First-principles data

Calculations on AlBSF4 in P21 with r2SCAN+rVV10 yield a net magnetic moment μ of 0.00 μ_B/atom.
With r2SCAN+U, we obtain for La2TbTiO6 in P21/c (remark: 4f moments left out) a net magnetic moment μ of 0.00 μ_B/atom.
With DFT (r2SCAN), we obtain for TaMoO4 in P2/c a net magnetic moment μ of 0.17 μ_B/atom.
With DFT (r2SCAN), we obtain for TaRh3Ge in Pnma a net magnetic moment μ of 0.00 μ_B/atom.
With r2SCAN+rVV10, we obtain for MoAu5P4 in Cmc21 a net magnetic moment μ of 0.00 μ_B/atom.
With DFT (r2SCAN), we obtain for TiGe2F9 in P-1 a net magnetic moment μ of 0.00 μ_B/atom.
With DFT (r2SCAN), we obtain for AlPO4 in P-6 a net magnetic moment μ of 0.00 μ_B/atom.
Calculations on CdGaAlS4 in I-4 with hybrid DFT (HSE06) yield a net magnetic moment μ of 0.00 μ_B/atom.
Calculations on Ga3Ge2 in P21/m with DFT (r2SCAN) yield a net magnetic moment μ of 0.00 μ_B/atom.
Calculations on LaHfO in P-3 with DFT (r2SCAN) yield a net magnetic moment μ of 0.00 μ_B/atom.
Calculations on Cu5MgO8 in P-1 with DFT (r2SCAN) yield a net magnetic moment μ of 0.00 μ_B/atom.
Calculations on Lu2SnO4 in I4/m with r2SCAN+rVV10 yield a net magnetic moment μ of 0.00 μ_B/atom.
With r2SCANh, we obtain for W2O5Br2 in C2/m a net magnetic moment μ of 0.00 μ_B/atom.
Calculations on Mo4Ir5Ge in P21/c with DFT (r2SCAN) yield a net magnetic moment μ of 0.00 μ_B/atom.
With r2SCAN+rVV10, we obtain for WSe2 in P31m a net magnetic moment μ of 0.00 μ_B/atom.
Calculations on LuMnCoSi2 in P4/nmm with DFT (PBEsol) yield a net magnetic moment μ of 0.00 μ_B/atom.
Calculations on In2V3Mo6S18 in P-1 with DFT (r2SCAN) yield a net magnetic moment μ of 0.04 μ_B/atom.
With r2SCAN+rVV10, we obtain for Cs3YBi2Se6 in C2/m a net magnetic moment μ of 0.00 μ_B/atom.
Calculations on Mn11Pb2As6 in P4mm with DFT (r2SCAN) (remark: the magnetic order is undecided) yield a net magnetic moment μ of 0.20 μ_B/atom.
With DFT (r2SCAN), we obtain for Y3MgSn2 in Cmcm a net magnetic moment μ of 0.13 μ_B/atom.
With r2SCAN+rVV10, we obtain for Sc2GeS5 in C2/c a net magnetic moment μ of 0.00 μ_B/atom.
Calculations on ZrO(NO3)2 in P21/c with r2SCAN+rVV10 yield a net magnetic moment μ of 0.00 μ_B/atom.
With DFT (r2SCAN), we obtain for TaRhCu in Cmcm a net magnetic moment μ of 0.00 μ_B/atom.
With DFT (r2SCAN), we obtain for AuGaSiO5 in Pnma a net magnetic moment μ of 0.00 μ_B/atom.